r2SCAN+rVV10 run on 1,3-butadiene adsorbed on bare Cu(111), 1.14 intact molecules per nm² finished: shortest adsorbate–surface C–Cu distance = 2.16 Å, largest C-C bond length change upon adsorption = 0.059 Å